crystal; symmetry; case; method; remark; substitution energy [eV]
La2 Pd4 Sb3 Sc1; C222; K-on-La substitution, 1 of 6 replaced; hybrid DFT (HSE06); -; 2.54
lithium niobate-type ZnGeO3; -; In-on-Zn substitution, 1 of 8 replaced; vdW-DF2; doubtful; 0.52
Cl1 Eu1 H1; P4/nmm; La-on-Eu substitution, 1 of 8 replaced; PET-OMat-S (machine-learned potential); -; 0.61
O6 Ta3 Ti1; R-3; S-on-O substitution (4-fold site), 1 of 24 replaced; hybrid DFT (HSE06); doubtful: it includes the strain energy of another functional's geometry; 3.39
Ag3 Bi4 In1 Sr2; C222; Mg-on-Ag substitution (4-fold site), 1 of 9 replaced; DFT (r2SCAN); -; -0.39
In1 Pd2 Zn1; P4/mmm; Cd-on-In substitution, 1 of 8 replaced; DFT (PBEsol); -; 0.00
Ge1 Si7; I-42m; P-on-Si substitution (site 2 of 3), 1 of 28 replaced; r2SCAN+rVV10; doubtful: it includes the strain energy of another functional's geometry; 0.25
Al1 Ga1 In2 Sb4; P-4m2; Zn-on-Ga substitution, 1 of 4 replaced; r2SCAN+D4; -; 0.51
Cl1 Ga4 La3; I4/mcm; Al-on-Ga substitution, 1 of 16 replaced; DFT (r2SCAN); -; 0.41
CaLa3Ti4O12; Pm; F substituting for O (site 7 of 8), 1 in 24; DFT (PBEsol); -; 1.08
S5 Se1 Sn4 Te2; Pm; Br-on-S substitution (site 5 of 5), 1 of 10 replaced; HSE06+D3(BJ); -; -0.11
As2 Cd1; I4122; Cu-on-As substitution, 1 of 16 replaced; AM05; doubtful: it includes the strain energy of another functional's geometry; 1.61
K1 S2 Sc1; R-3m; P-on-S substitution, 1 of 14 replaced; r2SCAN+D3(BJ)-ATM; -; 3.54
C3 Ge3 Si5 Sn1; Pmm2; B-on-C substitution (site 1 of 3), 1 of 12 replaced; r2SCAN+SOC; doubtful: it includes the strain energy of another functional's geometry; -0.85
PtCu3; Pm-3m; Be substituting for Cu, 1 in 24; hybrid DFT (HSE06); -; -0.75
1T-TiS2; P-3m1; As-on-Ti substitution, 1 of 9 replaced; SevenNet-l3i5+D3(BJ) (machine-learned potential); -; 4.00
As2 Ge1 Hf6; P31m; Zr-on-Hf substitution (12-fold site), 1 of 18 replaced; r2SCAN+D3(BJ); -; -0.10
2H-MoSe2; P63/mmc; Zr-on-Mo substitution, 1 of 8 replaced; MACE-MPA-0+D3(BJ) (machine-learned potential); -; -0.90
K1 O3 Ta1; Pm-3m; Ga-on-Ta substitution, 1 of 8 replaced; LAK; doubtful: it includes the strain energy of another functional's geometry; 8.77
Al6 Co1 Ni2 Ru3; Amm2; Pd-on-Ru substitution (next to 8 Al, 2 Co, 1 Ni and 3 Ru), 1 of 6 replaced; DFT (r2SCAN); -; -0.33
In2AlSb3; P1; Ge substituting for Al, 1 in 6; MS-PBEl; doubtful: it includes the strain energy of another functional's geometry; 0.23
Cu1 Li5 O4; C2/m; Ag-on-Cu substitution, 1 of 7 replaced; BEEF-vdW; doubtful: it includes the strain energy of another functional's geometry; 1.08
N1 Nb1 O3 Zr1; P21; Hf-on-Zr substitution, 1 of 4 replaced; WC; doubtful: it includes the strain energy of another functional's geometry; -0.28
Mg4AuSn; R-3m; Zn substituting for Mg (10-fold site), 1 in 16; hybrid DFT (HSE06); -; 0.42